{"compound": "(001) face of monoclinic HfO2, reconstructed while bare and then modified by O-to-S exchange at 11.4 per nm²", "system": "recoil ejection of S from the surface, one trajectory with 10.09 eV imparted along the outward normal to S lying 1.84 Å below the uppermost atom and held to the surface by 6 S-Hf bonds, 1.06 nm² surface cell at 0 K", "method": "r2SCAN molecular dynamics", "net potential-energy increase ΔEp after 72.79 fs [eV]": 7.65, "net potential-energy increase ΔEp after 96.79 fs [eV]": 7.79, "net potential-energy increase ΔEp after 129.79 fs [eV]": 7.81, "net potential-energy increase ΔEp after 171.79 fs [eV]": 8.01}